Simulation summary

AuCu2Pt9 (space group P4/mmm, No. 123), Au-site Zn, site fraction 1/4; optPBE-vdW; density of states within about 0.4 eV of the Fermi energy 0.918 states/eV per atom
A-site-ordered perovskite Cu3EuMn4O12; PBEsol (remark: not the ground state); density of states within about 0.4 eV of the Fermi energy 0.578 states/eV per atom; spin polarisation in the vicinity of the Fermi level 62.18 %; maximum local spin moment 6.256 Bohr magnetons
Au3BaGe (space group C2/m, No. 12), Au-site Ag (4-fold site), site fraction 1/18; r2SCAN; density of states within about 0.4 eV of the Fermi energy 0.356 states/eV per atom
Ta3W4Mo2 (space group P-3m1), neutral Ta-on-W antisite (next to 3 Mo, 4 Ta and 1 W), 36-atom cell; r2SCAN; density of states within about 0.4 eV of the Fermi energy 0.529 states/eV per atom
BiInMg14 (space group P-6m2, No. 187), Mg-site Ca (next to 1 Bi, 1 In and 10 Mg), site fraction 1/42; PBEsol; density of states within about 0.4 eV of the Fermi energy 0.428 states/eV per atom
Co7Ge6Ti4 (space group Im-3m, No. 229), Ge-site Sb, 8.33% Sb substitution; r2SCAN+SOC; density of states within about 0.4 eV of the Fermi energy 0.783 states/eV per atom
RuSn4Zn (space group I4/mcm, No. 140), Ru-site Cu, site fraction 1/4; PBEsol (remark: doubtful); density of states within about 0.4 eV of the Fermi energy 0.414 states/eV per atom
Al5La3Ni (space group P31m, No. 157), Al-site Si (9-fold site), site fraction 1/15; r2SCAN; density of states within about 0.4 eV of the Fermi energy 0.590 states/eV per atom